DFT results

At the r²SCAN+rVV10 level, W_3 cluster on Si(100)-(2×1) with Cl on both dimer atoms, one apiece (lowest-energy configuration found, surface reaction allowed) (remark: it reacts with the surface, and a lower structure may well be missing) shows a shortest W-W distance within the cluster of 2.41 Å, a shortest distance to a surface Cl atom of 2.22 Å, a net Hirshfeld spin moment on the cluster of 0.0 μB and an adhesion energy against the free cluster frozen in this shape (positive if bound) of 11.78 eV.